DFT results

## MgCu2In in P63/mmc, (11-20) surface, 10.9 Å film
DFT-PBEsol results
WF: 4.50 eV

## MgPdAuZn, (110) slab, ≈13 Å thick, Au → Ag substitution at the outermost Au sites
DFT-r2SCAN results
WF: 4.31 eV

## Hf₄RhCu in P4/mmm, (101) facet, t_film = 12.2 Å
WC results
WF: 2.87 eV

## Co₂AlSi in Fm3̄m, (110) facet, t_film = 5.9 Å
DFT-r2SCAN results
remark: doubtful
WF: 4.79 eV

## Y4CTe2 in C2/m, (110) surface, 10.9 Å film
DFT-HSE06 results
WF: 2.45 eV

## GaAl₃PSb₃ in R3m, (112̄0) facet, t_film = 6.4 Å
DFT-PBEsol results
WF: 5.03 eV

## PdNb₂Te₆ in C2/m, two-dimensional (2D) nanosheet, 1 layer thick
r2SCAN+D3(BJ)-ATM results
WF: 4.82 eV

## Ti4TaAl5 in P2/m, (110) surface, 5.2 Å film
v2-sregTM results
WF: 3.83 eV

## Co₄PdNi in Amm2, (010) facet, t_film = 3.8 Å
DFT-HSE06 results
WF: 4.45 eV

## InNiSb in F4̄3m, (110) facet, t_film = 10.9 Å
DFT-HSE06 results
remark: doubtful
WF: 4.49 eV

## NbWS4 in Cm, sheet, 2 layers
r2SCAN+rVV10 results
WF: 6.13 eV

## CoAuCuSn₃ in P3̄m1, (101̄0) facet, t_film = 10.6 Å
DFT (LDA) results
WF: 4.54 eV

## TaCu₅, (101) slab, t_film ≈ 10 Å, surface ∥ parent {301}_tet, Rh replacing the outermost Cu
DFT-PBEsol results
WF: 4.85 eV

## Co₂PtNiAl₂ in P4mm, (110) facet, t_film = 7.9 Å
DFT-PBEsol results
WF: 4.97 eV

## Ta₄W in I4/m, (100) facet, t_film = 3.6 Å
DFT-HSE06 results
WF: 4.06 eV

## ScHfNi in Pnma, (001) facet, t_film = 11.4 Å
DFT-PBEsol results
WF: 3.15 eV

## Ba2ZnIn in Fm-3m, (110) surface, 14.5 Å film
DFT-PBEsol results
WF: 2.68 eV

## AuZn in P213, (001) surface, 10.0 Å film
r2SCAN+SOC results
WF: 4.67 eV

## Ti₂Ni in I4/mcm, (101) facet, t_film = 13.2 Å
BEEF-vdW results
WF: 3.93 eV

## Bi₃S₄ in R3̄m, two-dimensional (2D) nanosheet, 1 layer thick
rVV10 results
remark: doubtful
WF: 5.00 eV

## SnSi₈C in Cm, (010) facet, t_film = 7.4 Å
DFT (LDA) results
WF: 4.91 eV

## NiAgCu₂ in R3m, (112̄0) facet, t_film = 3.9 Å
DFT-r2SCAN results
WF: 4.39 eV

## PdNi, (112̄0) slab, ≈8 Å thick, Pd → Ru substitution at the outermost Pd sites
HSE03 results
remark: doubtful
WF: 4.12 eV

## Ta5VMo4 in P4/mmm, (110) surface, 4.5 Å film
DFT-HSE06 results
WF: 4.51 eV

## Mg₅Rh₄Pd in P4/mmm, (110) facet, t_film = 4.4 Å
MS1 results
WF: 3.77 eV

## Mo3Al8 in C2/m, (100) surface, 13.5 Å film
r2SCAN+SOC results
WF: 4.08 eV

## CaNi₂In₂ in I4/mmm, (100) facet, t_film = 6.5 Å
HISS results
WF: 4.05 eV

## L12-ordered CrPt₃, (311) facet, t_film = 3.5 Å
DFT-HSE06 results
WF: 4.80 eV

## Ti₂NbSi₆ in C222, (001) facet, t_film = 13.1 Å
DFT (LDA) results
WF: 4.06 eV

## Ag₃O₄ (silver(II,III) oxide) in P2₁/c, (010) facet, t_film = 13.8 Å
vdW-DF-C09 results
WF: 6.24 eV

## Ti₂W₂C₃ in C2/m, (001) facet, t_film = 15.4 Å
DFT-PBEsol results
WF: 4.12 eV

## ScPdAuAg in I4̄m2, (100) facet, t_film = 6.0 Å
DFT-HSE06 results
WF: 4.05 eV